AuBaGa₂, (001)-oriented film, ca. 14 Å thick, in the ordered crystal's own setting | HSE06 hybrid DFT | calculated Eg: 0.00 eV
Mn2Fe3Al3 (Immm) | r2SCAN meta-GGA | V/N: 11.2 Å3/atom
CrNb₅ (Cmmm), Hᵢ⁰, 24-site supercell | r2SCAN meta-GGA | DOS within ~0.4 eV of EF: 1.097 states/eV per atom
hafnium germanate (P-42₁m), Si(Ge), on 1 of 4 sublattice sites | rev-vdW-DF2 | calculated largest energy gap near the Fermi level: 2.681 eV | calculated gap between the highest occupied and lowest unoccupied levels: 2.681 eV
(101)-oriented La₄O₂Sn₃Sr₂ surface (I4/mmm), 14.5 Å slab | DFT (PBEsol) | surface energy γ: 0.77 J/m^2
(10-10)-oriented Co₃Fe₂Ga surface (P-3m1), 6.9 Å slab | r²SCAN+rVV10 | DOS within ~0.2 eV of EF: 0.416 states/eV per atom | maximum atom-resolved spin moment: 3.197 Bohr magnetons
AlCo₂Mo (P4/mmm) | DFT (PBEsol) | elastic Debye temperature θD: 588.2 K
SrCa2N2 (P-3m1) | HSE06 hybrid DFT | calculated Eg: 2.58 eV
Cu₃Na₃P₂S₈ (P1) | r2SCAN meta-GGA | lattice parameter a: 6.117 Å | lattice parameter b: 6.229 Å | cell length c: 8.466 Å | theoretical density: 2.979 g/cm3 | nearest-neighbor distance averaged over all atoms: 2.221 Å | average distance between S and its 2 nearest neighbours: 2.181 Å
(001)-oriented Co₄P₂Zr surface (P4₂/mnm), 3.5 Å slab | HSE06 hybrid DFT | maximum atom-resolved spin moment: 1.871 Bohr magnetons
PdPt₃SeTe₇ (P1) | MACE-MPA-0 (machine-learned potential) | transverse wave speed cT in a polycrystalline solid: 1.635 km/s | elastic Debye temperature θD: 188.3 K
Au₅Ti₃ (P4/mmm) | HSE06 hybrid DFT | DOS within ~0.4 eV of EF: 0.383 states/eV per atom | degree of spin polarisation around EF: 15.99 % | maximum atom-resolved spin moment: 0.861 Bohr magnetons
O₄PtSn (C2/m), two-dimensional (2D) nanosheet, 1L | r²SCAN+D3(BJ) | E_vac − E_CBM: 5.17 eV
CuGeZr (Pnma), Sc(Zr), on 1 of 8 sublattice sites | vdW-DF2 (remark: doubtful: it includes the strain energy of another functional's geometry) | substitution energy: -0.30 eV
CuGe₂IrLa (I-4m2), Pd(Ir), on 1 of 5 sublattice sites | r²SCAN+rVV10 | substitution energy: -0.55 eV
S₅Se₅Sn₄Ti (Cm), two-dimensional (2D) nanosheet, 1L | rVV10 | formation energy per atom: -0.45 eV/atom
calcium diantimonide (Fddd), Ga(Sb) (next to 4 Ca and 8 Sb), on 1 of 16 sublattice sites | rev-vdW-DF2 (remark: doubtful) | DOS within ~0.4 eV of EF: 0.331 states/eV per atom
VSn2Se6 (C2/m), sheet, 1 layer | r²SCAN+D3(BJ) | net magnetization: 0.11 μB per atom
(110)-oriented MgMnPtRh surface (F-43m), 6.5 Å slab | MACE-MPA-0 (machine-learned potential) | surface energy γ: 1.47 J/m^2
C₈Si₅Ti₃ (P3m1), P(Si) (site 1 of 5), with 5% phosphorus | r2SCAN meta-GGA (remark: doubtful) | maximum atom-resolved spin moment: 0.052 Bohr magnetons
Cu₂Hf (P6/mmm) | r2SCAN meta-GGA | DOS within ~0.2 eV of EF: 0.446 states/eV per atom | ⟨vF⟩: 4.853 10⁵ m/s
(100)-oriented NiRuScSi₂ surface (I-4m2), 9.6 Å slab | HSE06 hybrid DFT | work function: 4.59 eV
Cd₂Te₃Zn (Pm) | r2SCAN meta-GGA | lattice parameter a: 7.860 Å | lattice parameter b: 4.524 Å | cell length c: 11.10 Å
Cd₃Cl₃P (Pm), Li(Cd) (site 2 of 3), on 1 of 12 sublattice sites | r2SCAN meta-GGA (remark: doubtful) | total spin moment per cell: 0.333 Bohr magnetons | maximum atom-resolved spin moment: 0.082 Bohr magnetons
Cr3Si-type Nb₃Pt, Si(Pt), on 1 of 8 sublattice sites | HSE06 hybrid DFT | DOS within ~0.4 eV of EF: 0.674 states/eV per atom
Ga₂LaY (P4/mmm), Cd(Ga), on 1 of 16 sublattice sites | r2SCAN meta-GGA | DOS within ~0.4 eV of EF: 0.538 states/eV per atom
MnSnS4 (P2/m), sheet, 3 layers | rVV10 | cleaving energy: 0.43 J/m^2
Zr2NiSi3 (Fmmm) | BLYP | DOS within ~0.4 eV of EF: 0.292 states/eV per atom
CdFO₂Sb (P2₁/m), two-dimensional (2D) nanosheet, 2 layers thick | r²SCAN+D4 | E_vac − E_CBM: 3.98 eV
(001)-oriented BiPtSb surface (P2₁3), 9.9 Å slab | r2SCAN meta-GGA | DOS within ~0.2 eV of EF: 0.367 states/eV per atom
(11-20)-oriented Al₄Ge₂RhY surface (R-3m), 10.2 Å slab | TASK | calculated Eg: 0.00 eV
W2Fe3P (P63/mmc), (10-10) surface, 8.2 Å film | HSE06 hybrid DFT | DOS within ~0.2 eV of EF: 0.420 states/eV per atom | degree of spin polarisation around EF: 5.00 % | maximum atom-resolved spin moment: 3.125 Bohr magnetons